Simulation summary

clean (110) surface of GaAs, reaction Bi (adatom) + As (top layer) → Bi (top layer) + As (adatom) (an adatom's exchange into the top layer), 1.35 nm² surface cell | transition-state theory on rev-vdW-DF2//r2SCAN+rVV10 (remark: not checked against measurements; a lower path may exist) | log10 of the rate constant in s⁻¹ at 400 °C: 2.2 | log10 of the rate constant in s⁻¹ at 550 °C: 4.1 | log10 of the rate constant in s⁻¹ at 700 °C: 5.3
Cl2 adsorbed on α-cristobalite SiO2(101) with 2.4 OSiMe3 and 2.4 OH per nm², coverage 0.61 per nm², intact | HSE06-D3//r2SCAN+rVV10 (remark: not checked against measurements; distant slab atoms move, so it may depend on the cell's size; one of several forms of this termination; at best metastable, as a reacted form is lower in r2SCAN+rVV10) | adsorption energy E_ads (negative = exothermic): -0.37 eV
non-crystalline In–Ga–Zn oxide with [In]:[Ga]:[Zn] = 1:1:4, Zn atom (neighbours O at 1.95, 1.98, 2.08 and 2.18 Å; H at 1.73 Å; nearest metal Zn at 3.06 Å; 1.73 Å from the defect) at interstitial H (charge 0; as H on metal; nearest metals Zn at 1.7 Å, Zn at 2.0 Å, Zn at 3.0 Å, Zn at 3.2 Å and In at 3.3 Å) | DFT-r2SCAN (remark: a learned potential made the glass; the structure isn't a minimum in HSE06; this form is never the stable one in HSE06) | atomic s spin population ρ_s in the PAW sphere: -0.014 electrons | p-electron spin moment of the atom within its PAW sphere: 0.012 electrons | atomic d spin population ρ_d within the PAW radius: 0.082 electrons
Ti-terminated rock-salt TiN(111) / CsCl-type RuAl(110) junction, listed bottom to top, common cell with 10:6 surface unit cells, peak strain 1.2%, successive crystals' close-packed directions rotated 19° | PBEsol + Landauer transport (remark: the same calculation in r2SCAN missed its lab check on sharp joins of pure metals; an idealized interface) | ASR (area-specific resistance): 1.52 fΩ m² | average reflection probability for electrons incident from the lower TiN: 66.5 % | ⟨R⟩ from the top RuAl side: 67.7 % | Landauer conductance per unit area: 0.4409 ×10¹⁵ S/m²
bare Ir(111), reaction H2O → OH* + H* (dissociative adsorption), 1.02 nm² cell | transition-state theory on rev-vdW-DF2//r2SCAN+rVV10 (remark: r2SCAN+rVV10 missed its lab check on barriers) | log k (base 10, s⁻¹) referenced to the adsorbed state, T = 300 °C: 6.3 | log k (base 10, s⁻¹) referenced to the adsorbed state, T = 400 °C: 7.2
reaction 2 Ru(EtCp)2(g) + 3 SiH4(g) → Ru2Si3(s) + 8/3 cyclo[C(CHCH3)CHCHCHCH](g) + 8/3 C2H4(g) + 4 CH4(g) | RPBE//rev-vdW-DF2 (remark: this method missed its lab check, putting depositions too far uphill) | E_elec(products) − E_elec(reactants): -4.42 eV | reaction free energy at 200 °C with each gas at 1 bar: -7.52 eV | reaction free energy at 300 °C with each gas at 1 bar: -8.25 eV | reaction free energy at 400 °C with each gas at 1 bar: -8.96 eV
second transition state (TS2) on the pathway in which HF₂⁻ attacks Si(NH₂)₃-NHSi(CH₃)₃ (a cluster representing SiCN) in water and breaks its Si–N bond, 3 further explicit waters, etchant at 1 mol/L, associative path; at this point: H transfer | ωB97M-V/SMD//B3LYP-D4 | Wiberg index of the scissile Si–N bond to the leaving group: 0.59 | charge of the central Si in Knizia's intrinsic atomic orbital scheme: 1.75 e | IAO charge on the leaving N: -1.04 e
gaseous FeF⁻, quintet, anion of: iron monofluoride | ωB97X-D3(BJ) | zero-point energy: 0.033 eV | vibrational wavenumber in the harmonic approximation: 527 cm^-1
gaseous SnH2(C2H4)⁻, doublet, in loosely held pieces, anion of: (ethylene)dihydridotin | ωB97X-D3(BJ) | net Hirshfeld charge on the Sn atom: -0.53 e | Hirshfeld spin population on the Sn atom: 0.94
Al(CH3)2ClF adsorbed on Al-terminated RuAl(100) | optB88-vdW//rev-vdW-DF2 (remark: the same calculation in rev-vdW-DF2 missed its lab check) | energy of formation from Al(s), CH₄(g), HCl(g), HF(g) and H₂(g): -4.34 eV
dissociation of adsorbed WO₂I into adsorbed WOI and O on W(110) | optB88-vdW//rev-vdW-DF2 (remark: this method puts whole depositions too far uphill) | energy of reaction with all species adsorbed separately: -1.03 eV
OSG (SiCOH) with a Si-CH₂-Si to Si-O-Si ratio of 1:3 (Si₃₂C₁₆O₄₈H₃₂ cell), reaction Si-C + NH3 → Si-NH2 + H-C of one molecule with one Si-C bond, scission of one 1.86 Å bond chosen for its low-lying transition state, with 2 O and 2 C around the attacked silicon and 2 H and 2 Si around the leaving carbon, whose other bonds lie 105°, 106° and 126° from it | r2SCAN on r2SCAN+rVV10 geometries (remark: not checked against measurements; the glass is a bond-switching model) | initial-state energy (molecule next to the bond) referenced to the free gas and the bare glass: -0.20 eV
beta-gallium(III) oxide, oxygen-site carbon (CO), O sublattice position coordinated by 3 Ga atoms, mean separation 1.87 Å, total spin magnetization 0 μB (charge state +2), 1 μB (charge state +1), metastable state of the +2 defect | DD-r2SCAN (remark: one charge is never the lowest (negative U); a lower electronic state was found; the host also self-traps holes; such values missed their lab check) | vertical emission energy for radiative hole capture at charge state +1: 0.51 eV | vertical absorption energy for exciting a valence band electron to the defect at charge +2: 3.71 eV
unsupported (112̄0) slab of corundum-type α-Al₂O₃ (space group R3̄c) containing 6 cation layers, orientation given for a 4.8 × 4.8 × 13.0 Å bulk cell, excess oxygen bound as peroxide, 1 O per 36 Å² cell on each surface | r2SCAN on r2SCAN+rVV10 geometries (remark: not checked against measurements) | γ_surf (mean of both faces, relative to the crystal and free O2 at 0 K): 2.41 J/m² | ΔE vs. bulk α phase (R3̄c) + free O₂ at 0 K: 445.9 meV per cation | energy to add oxygen from O₂ to the adsorbate-free film as peroxide, per added atom (negative if downhill): 0.271 eV | abs. face-to-face vacuum-level offset: 0.00 eV
amorphous InGaZnO4 of low density (4.75 g/cm³), In atom (with a share of the trapped electrons; neighbours O at 2.20 and 2.35 Å; nearest metal Zn at 3.32 Å; 3.19 Å from the defect) at interstitial H (charge -1; as a hydroxyl; nearest metals Ga at 2.5 Å, Zn at 2.5 Å, Ga at 2.9 Å, Zn at 2.9 Å and Zn at 3.2 Å) | DFT-r2SCAN (remark: such values missed their lab check, which had only other elements; a learned potential made the glass; metals trap two of the electrons, and in HSE06 such forms are almost never as stable as charge +1; includes a lasting rearrangement of the glass) | indium-115 quadrupolar coupling C_Q: -325 MHz | electric-field-gradient (EFG) asymmetry η: 0.84
the gas-phase dissociation RuMe(CO) → Ru(CO) + CH3 | ωB97M-V//ωB97X-D3(BJ) (remark: not checked against measurements) | BDE at 0 K: 2.28 eV
the reaction Si2* → 2 Si* on Al/Ni-terminated NiAl(110) | RPBE//rev-vdW-DF2 (remark: not checked against measurements) | energy of reaction with all species adsorbed separately: 0.34 eV
polar orthorhombic (Pca21) Hf0.5Zr0.5O2 with Ni on 6.25% of the cation sites and compensating vacancies on 3.12% of the O sites, stress-free, one quasi-random Hf15Zr15Ni2O62 cell, uniform polarization reversal through the tetragonal structure | HSE06 on r2SCAN+rVV10 geometries (remark: the tetragonal structure is distorted) | computed energy gap (at the transition state): 4.77 eV
reaction MoCp(CO)2(NO)* + H* → Mo(CO)2(NO)* + CpH* on Mo(110) | r2SCAN+rVV10//rev-vdW-DF2 (remark: this method puts whole depositions too far uphill) | energy of reaction with all species adsorbed separately: 0.86 eV
gaseous Ni(PF3)⁺, doublet, cation of: (trifluorophosphine)nickel | ωB97X-D3(BJ) | net Hirshfeld charge on the Ni atom: 0.60 e | sum of Hirshfeld atomic charges over the PF₃ ligand: 0.40 e | Hirshfeld spin population on the Ni atom: 0.98 | Hirshfeld spin population on the trifluorophosphine ligand: 0.02
non-crystalline In–Ga–Zn oxide with [In]:[Ga]:[Zn] = 10:1:1, O atom (bonded to 3 In and 1 Zn; 3.43 Å from the defect) at interstitial H (charge +1; as a hydroxyl; nearest metals In at 2.5 Å, In at 2.7 Å, Ga at 2.7 Å, In at 2.8 Å and In at 2.9 Å) | LAK on r2SCAN geometries (remark: such values missed their lab check; a learned potential made the glass; includes a lasting rearrangement of the glass) | ¹⁷O NMR quadrupolar coupling parameter C_Q: 1.36 MHz
aluminum nitride (AlN), nitrogen-site silicon (SiN), charge 0, spin 1/2, about C1 symmetry, nucleus: Al with 3 N at 1.85 to 1.89 Å and 1 Si at 2.26 Å, 2.26 Å from the atom with the most spin | PBEsol on HSE06 geometries | aluminum-27 nuclear quadrupole coupling eQV_zz/h: 4.66 MHz | N↑ − N↓ in the atom's Voronoi cell: 0.100 electrons
pristine Cu(111), Ga atom (bonded to 3 C, and to 3 Cu of the surface) of intact adsorbed GaEt3, adsorption density 1.14 nm⁻² | RPBE ΔSCF on r2SCAN+rVV10 geometries (remark: its lab check passed, but had no case like this; its calibration, in a metal, may not carry over) | binding energy of the Ga 2p3/2 photoemission line (zero at the Fermi level, calibrated using one measured line): 1115.54 eV
phosphosilicate glass (PSG) with P:Si = 1:8 (Si₃₂P₄O₇₄ model), one Cl2 molecule, single-cell bottleneck, center-to-nearest-atom distance 1.71 Å in the pristine glass, closest approach 2.73 Å between Cl and O | r2SCAN on r2SCAN+rVV10 geometries (remark: not checked against measurements; the glass is a bond-switching model; the gas only turns or shifts at the saddle) | percolation barrier for permeation through the glass, measured from the free gas: 2.19 eV | energy barrier for diffusion along the easiest path through the glass (highest point minus lowest-energy site): 2.36 eV
carbon adatom layer on the NiSi(111) surface exposing both nickel and silicon, surface cell area 1.16 nm² | RPBE//rev-vdW-DF2 (remark: not checked against measurements; the surface itself rearranges; at best metastable in rev-vdW-DF2; lies above a mixture of thinner and denser layers in rev-vdW-DF2) | average formation energy per adsorbed species at 12.1 per square nanometre, relative to CH₄ and H₂ in the gas phase: 2.73 eV
dissociation of adsorbed CHCHO into adsorbed CHCO and H on Rh(211) | r2SCAN+rVV10//rev-vdW-DF2 (remark: not checked against measurements; the slab's lower magnetic state isn't used) | energy of reaction with all species adsorbed separately: -0.82 eV
adsorption structure of B₂H₆ on unterminated cubic TaN(100), distorted, coverage 0.65 per nm², reacted: 1 of its B on 1 N and 1 Ta, 2 of its H on 1 Ta, 1 of its B on 1 Ta, rearranged, and in the adsorbate 1 B-H bond opened | rev-vdW-DF2 (remark: the same calculation in r2SCAN+rVV10 missed its lab check; the thin slab distorts; the surface is metastable, as it has a lower form; other products may be lower) | E_ads for reactive adsorption from the gas phase (negative if exothermic): -1.64 eV
bare Ru(0001), Sn atom (bonded to 4 N, and to 2 Ru of the surface) of intact adsorbed Sn(NMe2)4, coverage 0.99 per nm² | r2SCAN on r2SCAN+rVV10 geometries (remark: partly dissociated, with a bond stretched by over 18%; at best metastable, as a reacted form is lower) | ground-state partial charge on Sn from Bader analysis: 1.57 e | Bader charge of Sn with the core hole (hole charge included): 1.65 e | adsorbate's uptake of Bader electrons in response to core ionisation (overstates the charge transfer): 0.89
hexagonal wurtzite ZnO(0001) surface hydroxylated with 5.6 bridge-bonded OH per nm², reaction O-H* + O-GaEt2* → (O)2GaEt* + C2H6 (later ligand exchange; following O-H* + GaEt3 → O-GaEt2* + C2H6; the grafted Ga is bonded to one O and one OH of the surface), 1.08 nm² surface cell | ωB97M-V//r2SCAN+rVV10 (remark: not checked against measurements; the polar slab has an unscreened field) | reaction energy to the separated products at the best site found: 0.66 eV
C14 Laves phase LuOs₂ | DFT-HSE06 (remark: not checked against measurements) | total Fermi surface area, summed over both spins: 26.9 Å⁻² | v_F (Fermi-surface average): 3.75 ×10⁵ m/s | N(E_F): 0.915 states/(eV atom)
atomic N adsorbed on chlorinated monoclinic HfO2(-111), with 2.3 terminal Cl and 6.9 bridging Cl per nm², coverage 0.76 per nm², reacted: NCl (with Cl from the surface, on Hf) | RPBE-D3//r2SCAN+rVV10 (remark: not checked against measurements; other products may be lower) | E_ads for reactive adsorption from the gas phase (negative if exothermic): -1.94 eV
Pca2₁ Hf₀.₅Zr₀.₅O₂ with 3.12% Mg on cation sites, compensated by vacancies on 1.56% of O sites, (001) film, -1% epitaxial strain, one Zr₁₆Hf₁₅MgO₆₃ SQS supercell | r2SCAN+rVV10 | V per cation: 33.05 Å³ | d_polar, anion average, referenced to fluorite sites: 0.281 Å | mean in-plane stress (tensile positive): -4.7 GPa